Computed values

* Hf2CN4 (P-3m1), zirconium dopant on a hafnium site, sublattice concentration 1/8: DFT (r2SCAN) calculated widest gap near the Fermi level 2.732 eV, calculated gap between filled and empty levels 2.732 eV
* Mo8P5 (Pm), neutral molybdenum vacancy (site 3 of 8), 26-atom host supercell: r²SCAN+SOC density of states within about 0.4 eV of the Fermi level 0.587 states/eV per atom
* ordered Y2Si0.5Ge0.5S (I-4m2), phosphorus dopant on a germanium site, sublattice concentration 1/4: PET-MAD-S 1.6 (machine-learned potential) substitution energy -1.81 eV
* WZrSi (Fmmm): r²SCAN-L density of states within about 0.4 eV of the Fermi level 0.454 states/eV per atom